DFT results

When inward diffusion of F at the Ni/Si-terminated NiSi(111) surface (axes b < a < c, the most weakly bound atom of an adsorbed layer of 10.4 F atoms/nm² (8 per cell), with the others left on the surface, from its most stable site up to 2.15 Å deep to that 2.15 to 4.3 Å deep) is calculated with r2SCAN+rVV10 on rescaled rev-vdW-DF2 geometries (remark: not checked against measurements; metastable, as a structure with another adatom moved lies lower; the saddle leads to a state with a displaced host atom; not the effective barrier, as the route passes a lower minimum that would trap the atom), the saddle-point energy relative to the initial site, ZPE not included is 0.31 eV. We ran BEEF-vdW on rescaled rev-vdW-DF2 geometries on inward migration of N at the Al3Ti(110) surface with Al termination (N overlayer of areal density 10.0 nm⁻² (7 atoms per cell), most weakly held atom penetrating from its optimal site no more than 2.15 Å beneath the surface to its optimal site 2.15 to 5 Å beneath it, remainder left adsorbed) (remark: not checked against measurements; the layer reconstructs the surface, and other reconstructions may be lower; a whole plane shifted sideways, so it may depend on the slab's size; metastable, as a structure with a displaced host atom lies lower; the saddle leads to a state with a displaced host atom; not the effective barrier, as the route passes a lower minimum that would trap the atom) and found that its saddle-point energy relative to the initial site, ZPE not included is 1.57 eV. When inward migration of S at the ScSi(010) surface with Sc termination (axes c < a < b, 1.7 S atoms/nm², from its most stable site up to 2.15 Å deep to that 2.15 to 4.3 Å deep) is calculated with BEEF-vdW on rescaled rev-vdW-DF2 geometries (remark: not checked against measurements; run without spin, though it may be magnetic; metastable, as a structure with a displaced host atom lies over 1 eV lower; a whole plane shifted sideways, so it may depend on the slab's size; a lower route may have been missed; the saddle leads to a state with a displaced host atom; not the effective barrier, as the route passes a lower minimum that would trap the atom), the saddle-point energy relative to the initial site, ZPE not included is 0.02 eV. When out-diffusion of oxygen at the stepped (211) surface of rhodium (weakest-bound of 7 O adatoms per supercell (9.9 atoms/nm²), from its preferred site 2.15 to 4.3 Å below the surface to its preferred subsurface site in the top 2.15 Å, others still adsorbed) is calculated with rev-vdW-DF2 (remark: not checked against measurements; a whole plane shifted sideways, so it may depend on the slab's size; a lower route may have been missed; not the effective barrier, as the route passes a lower minimum that would trap the atom), the saddle-point energy relative to the initial site, ZPE not included is 1.41 eV. When outward Cl diffusion at RuAl(110) (Al/Ru termination) (Cl coverage 1.3 nm⁻², outward, lowest-energy site at 2.15–4.3 Å depth → lowest-energy surface site) is calculated with rev-vdW-DF2 (remark: not checked against measurements; metastable, as a structure with a displaced host atom lies lower; the saddle leads to a state with a displaced host atom; not the effective barrier, as the route passes a lower minimum that would trap the atom), the saddle-point energy relative to the initial site, ZPE not included is 0.31 eV. When O migration toward the Si-terminated (110) face of Mo3Si from below (weakest-bound of 7 O adatoms per supercell (10.3 atoms/nm²), from its preferred site 2.15 to 4.3 Å below the surface to its preferred subsurface site in the top 2.15 Å, others still adsorbed) is calculated with rev-vdW-DF2 (remark: not checked against measurements; not the effective barrier, as the route passes a lower minimum that would trap the atom), the saddle-point energy relative to the initial site, ZPE not included is 0.32 eV. We ran r2SCAN+rVV10 on rescaled rev-vdW-DF2 geometries on near-surface N out-diffusion in Ir(100) (N_sub → N_ads at 1.7 atoms nm⁻², minimum-energy sites, subsurface site taken within the first 2.15 Å) (remark: not checked against measurements; the real surface reconstructs, unlike this one; not the effective barrier, as the route passes a lower minimum that would trap the atom) and found that its saddle-point energy relative to the initial site, ZPE not included is 0.24 eV. We ran r2SCAN+rVV10 on rescaled rev-vdW-DF2 geometries on outward N diffusion at Ti5Si3(0001) (Si/Ti termination) (weakest-bound of 5 N adatoms per supercell (10.4 atoms/nm²), from its preferred site 2.15 to 4.3 Å below the surface to its preferred subsurface site in the top 2.15 Å, others still adsorbed) (remark: not checked against measurements; the slab may have a lower magnetic state; metastable, as a structure with one of the layer's atoms under the surface lies lower; not the effective barrier, as the route passes a lower minimum that would trap the atom) and found that its saddle-point energy relative to the initial site, ZPE not included is 2.47 eV. When out-diffusion of F toward the Al-terminated γ-TiAl(110) surface (indices of the four-atom cell, the most weakly bound atom of an adsorbed layer of 4.4 F atoms/nm² (3 per cell), with the others left on the surface, from its most stable site up to 2.15 Å deep to that on the surface) is calculated with rev-vdW-DF2 (remark: not checked against measurements; the saddle leads to a state with another adatom moved; not the effective barrier, as the route passes a lower minimum that would trap the atom), the saddle-point energy relative to the initial site, ZPE not included is 0.07 eV.